Simulation summary

Rh3RuLa2P4 (space group P-4m2)
functional: DFT (r2SCAN)
CIE 1976 lightness: 73
CIE a*: 0.00
colour coordinate b*: 3
chroma in the CIE L*a*b* colour space: 3

PtPd8Ca2Sr (space group R-3m)
functional: DFT (r2SCAN)
CIE 1976 lightness: 82
CIE a*: 0.00
colour coordinate b*: 7
chroma in the CIE L*a*b* colour space: 7

Ir5CoMg2B2 (space group P4/mbm)
functional: DFT (r2SCAN)
Co 3d partial density of states at the Fermi level per eV per Co atom: 0.61
Ir 5d partial density of states at the Fermi level per eV per Ir atom: 0.38
B 2p partial density of states at the Fermi level per eV per B atom: 0.18

Bi3Ba4NaO (space group I4/mcm)
functional: r2SCAN+rVV10
E above hull: 0.0 meV atom⁻¹
atomisation energy per atom: 3.75 eV/atom
crystallographic density D_x: 6.21 g/cm3
ΔE_f with SOC: -1.466 eV/atom

IrNbTa2 (space group P42/mmc)
functional: DFT (r2SCAN)
number of electrons in occupied 5d states per Ta atom: 4.0
centre of gravity of the occupied Ta 5d states with respect to the Fermi energy: -2.59 eV
number of electrons in occupied 4d states per Nb atom: 4.3
centre of gravity of the occupied Nb 4d states with respect to the Fermi energy: -2.57 eV
number of electrons in occupied 5d states per Ir atom: 7.8
centre of gravity of the occupied Ir 5d states with respect to the Fermi energy: -3.70 eV

Ti2P (space group Pnma)
functional: DFT (r2SCAN)
remark: metallic, and in good metals electrons carry most of the heat
bulk modulus divided by modulus of rigidity: 1.75
longitudinal wave speed c_L: 7.75 km/s
transverse elastic wave velocity v_t: 4.41 km/s
average speed of sound: 4.90 km/s
Debye temp.: 596 K
minimum lattice thermal conductivity κ_min: 1.5 W/mK

CaCu2Zn4 (space group I4/mmm)
functional: DFT (r2SCAN)
abs. cross section per particle volume (small sphere in water, 400–700 nm): 18 μm²/μm³
abs. cross section per particle volume (small sphere in water, 700–1350 nm): 4.2 μm²/μm³

In2Rh3Mg (space group P-3m1)
functional: DFT (r2SCAN)
formation energy: -0.6 eV/atom